Computed values

At the hybrid DFT (HSE06) level, In_Pb (site 1 of 8) in Pb₈S₃Se₃Te₂ (space group Pm) (substituted fraction x = 1/16) shows a computed max. energy gap near EF of 0.508 eV and a computed energy gap between occupied and unoccupied states of 0.000 eV.

At the hybrid DFT (HSE06) level, a neutral Cd vacancy (site 3 of 6) in Cd2SeTe (space group Pmm2) (24-atom cell) (remark: doubtful: the cell, or its vacuum, may be too small for this result) shows a computed max. energy gap near EF of 1.586 eV and a computed energy gap between occupied and unoccupied states of 1.586 eV.

According to hybrid DFT (HSE06), BaLaTe₂ (101̄0) (space group R3̄m) (thickness t = 5.4 Å) has a computed energy gap of 0.00 eV.

According to SG4, the (100) surface of LaAgGa2Al (space group I-4m2) (8.5 Å film) has an E_surf of 1.40 J m-2.

According to r2SCAN+rVV10, neutral Te_Os in RuOsTe₄ (space group P2/m) (supercell size: 24 atoms) (remark: doubtful: the moment doesn't fit the electron count, so bands are partly filled on this k-mesh) has a computed energy gap between occupied and unoccupied states of 0.000 eV.

At the hybrid DFT (HSE06) level, BaAl₂Ti₂O₈ (101̄1) (space group P3̄) (thickness t = 4.1 Å) shows an E_surf of 0.80 J m-2.

According to optB88-vdW, the (10-11) surface of PtCu6 (space group R-3m) (6.9 Å film) (remark: doubtful: it includes the strain energy of another functional's geometry) has an E_surf of 1.64 J m-2.

At the r2SCAN+SOC level, Zr_Ti (site 4 of 4) in HfTi₇N₈ (space group C2/m) (substituted fraction x = 1/21) (remark: doubtful: it includes the strain energy of another functional's geometry) shows a ΔE_sub of 0.41 eV.

At the DFT (PBEsol) level, a (010) film of CoPt3Ni3 (about 7 Å thick (on the ordered crystal's own axes), with Pd for the outermost Pt) shows a density of states N(E) averaged over approximately EF ± 0.2 eV of 1.405 states/eV per atom, an electron spin polarization in an energy window around EF of -61.01 % and a maximum site-projected spin moment of 1.982 μ_B.

According to TM, La_Ba in Ba₃NiO₄ (space group R3̄c) (substituted fraction x = 1/12) (remark: doubtful) has a computed max. energy gap near EF of 0.724 eV and a computed energy gap between occupied and unoccupied states of 0.277 eV.

According to hybrid DFT (HSE06), Ba4In2O (space group P21/m) has a density of states N(E) averaged over approximately EF ± 0.4 eV of 0.616 states/eV per atom.

According to DFT (r2SCAN), neutral Va_Cu (next to 1 Au and 11 Cu) in AuCu₄ (space group Immm) (supercell size: 35 atoms) has an average outward displacement of the defect's nearest neighbors of -0.023 Å and a maximum atomic displacement in the host lattice of 0.047 Å.

According to DFT (r2SCAN), Bi_As in Pa₃As₄ (space group I4̄3d) (substituted fraction x = 1/16) has a ΔE_sub of 2.11 eV.

According to r2SCAN+rVV10, SrRuAgP (space group P4/nmm) has a density of states N(E) averaged over approximately EF ± 0.2 eV of 0.444 states/eV per atom.

At the r2SCAN+D3(BJ) level, neutral Se_Sn (site 3 of 3) in TaSn₃S₇Se (space group P3m1) (supercell size: 36 atoms) shows a density of states N(E) averaged over approximately EF ± 0.4 eV of 0.189 states/eV per atom.

At the DFT (r2SCAN) level, MnGa₁₂ (001) (space group Im3̄) (thickness t = 3.7 Å) shows a computed energy gap of 0.00 eV.